DFT results

According to mBEEF, a neutral In-site vacancy (VIn) in monoclinic AlInY2N4 in Pm (32-atom cell) has a total spin magnetic moment of the cell of 3 μ_B and a highest spin moment of any atom of 0.521 μ_B.

At the r2SCAN meta-GGA level, the (010) facet of orthorhombic Nb2HfB4 in Immm (8.3 Å film) shows a near-Fermi-level density of states (DOS, window half-width ≈ 0.2 eV) of 0.522 states/eV per atom.

At the DFT (PBEsol) level, Hf on the Zr site (HfZr) (site 3 of 3) in rhombohedral WTaZr3C5 in R3m (1 in 12) shows a near-Fermi-level density of states (DOS, window half-width ≈ 0.4 eV) of 0.231 states/eV per atom.

According to vdW-DF3-opt1, a neutral Pt-site vacancy (v(Pt)) (site 2 of 5) in tetragonal Au3Pt12V in P4/mmm (32-atom cell, from the pure elements) (remark: doubtful: it includes the strain energy of another functional's geometry) has a formation energy E_f of 0.95 eV.

According to r²SCANh, rhombohedral Al2GaSc2N5 in R3m has a theoretical width of the largest electronic gap close to EF of 2.170 eV and a theoretical ε(lowest unoccupied) − ε(highest occupied) of 2.170 eV.

According to r²SCAN+SOC, tetragonal W7Ti in P-4m2 has a near-Fermi-level density of states (DOS, window half-width ≈ 0.4 eV) of 0.602 states/eV per atom.

According to TASK, Cu on the Ge site (CuGe) in spinel Mg2GeO4 (25% Cu) has a total spin magnetic moment of the cell of 3 μ_B and a highest spin moment of any atom of 1.109 μ_B.

At the rVV10 level, monoclinic Mg4Se2I3Br in Cm shows a formation energy of -1.38 eV per atom.

According to HSE06 hybrid DFT, a neutral Te-site vacancy (VTe) in tetragonal AuK5O2Te in P4/mmm (36-atom cell) has a theoretical width of the largest electronic gap close to EF of 1.830 eV and a theoretical ε(lowest unoccupied) − ε(highest occupied) of 0.212 eV.

According to r²SCAN+SOC, a neutral Ir vacancy (5-fold site) in La2TiIr3Si4 in P-4m2 (30-atom cell) has a near-Fermi-level density of states (DOS, window half-width ≈ 0.4 eV) of 0.568 states/eV per atom.

According to HSE06 hybrid DFT, orthorhombic Sn2RhCa in Cmcm has a theoretical energy band gap of 0.00 eV.

According to PET-OMAD-S (machine-learned potential), a neutral Br interstitial in Ba4PtPdBr2 in P2/m (32-atom cell, from the pure elements) has a formation energy E_f of -2.11 eV.

According to HSE06 hybrid DFT, orthorhombic Cd7ZnSeTe7 in Pmm2 has a threshold energy for strong absorption (10 per micrometer) of 2.811 eV, a reflectivity R(λ = 589 nm) of 24.06 %, an index of refraction at 589 nm of 2.905 and an index of refraction at 193 nm of 2.042.

According to DFT (PBEsol), TiAl in I41/amd has a near-Fermi-level density of states (DOS, window half-width ≈ 0.2 eV) of 0.590 states/eV per atom and an average Fermi velocity of 2.749 10⁵ m/s.

At the rev-vdW-DF2 level, a neutral Nb-site vacancy (VNb) in 2H-NbSe2 in P63/mmc (24-atom cell) shows a near-Fermi-level density of states (DOS, window half-width ≈ 0.4 eV) of 0.628 states/eV per atom.

According to r²SCAN+SOC, C on the N site (CN) in cubic ZrHf3N in Pm-3m (1 in 8) has a near-Fermi-level density of states (DOS, window half-width ≈ 0.4 eV) of 0.833 states/eV per atom.

According to r2SCAN meta-GGA, the (010) facet of monoclinic RuHf2Si2 in C2/m (6.0 Å film) has a surface formation energy of 2.60 J m-2.

At the SevenNet-l3i5+D3(BJ) (machine-learned potential) level, Cu4La3SbO4S2Se2 in I4mm shows a polycrystalline transverse sound velocity of 2.389 km s⁻¹ and a Debye temperature derived from elastic moduli of 311.5 K.

According to DFT (PBEsol), tetragonal Al4InN5 in I-4 has a Debye temperature derived from elastic moduli of 720.9 K.

At the DFT-LDA level, Sb substituting for Cu in Ba2CuZnO4 in P4/mmm (1 in 4) (remark: doubtful: it includes the strain energy of another functional's geometry) shows a substitution energy E_sub of 0.94 eV.

According to DFT (PBEsol), the (0001) facet of rhombohedral YLaO3 in R-3 (10.2 Å film) has an electron affinity (EA) of 0.87 eV.

According to DFT (PBEsol), Ag on the Ir site (AgIr) (site 2 of 3) in orthorhombic PtIr5W2 in Amm2 (1 in 20) has a substitution energy E_sub of 1.85 eV.

According to DFT (PBEsol), Se on the F site (SeF) (2-fold site) in monoclinic YBaF5 in C2/c (1 in 20) has a total spin magnetic moment of the cell of 1 μ_B and a highest spin moment of any atom of 0.685 μ_B.

According to DFT (PBEsol), Au on the Ag site (AuAg) in tetragonal AgRhBa2N in P4/mmm (1 in 6) has a substitution energy E_sub of -0.87 eV.